Computed values

formula & system & functional & ΔE vs. the undeformed cell [meV per atom] & in-plane uniaxial stress (+ tensile, − compressive) [N/m] \\
\hline
Mo$_2$SeTe$_3$ & free-standing 2D crystal, +1% in-plane uniaxial strain perpendicular to the shortest lattice vector, other dimensions fixed & DFT-PBEsol & 0.857 & 0.935 \\